First-principles data

SrHfZn6Ge3 [No. 174] / DFT (PBE) (remark: doubtful: it includes the strain energy of another functional's geometry) / enthalpy of formation: -0.19 eV/atom
Mo2C [No. 60] / DFT (r2SCAN) (remark: doubtful: it includes the strain energy of another functional's geometry) / enthalpy of formation: -0.17 eV/atom; vs measured: formation enthalpy = -52.3 kJ/mol, or -0.181 eV/atom (orthorhombic, 298 K)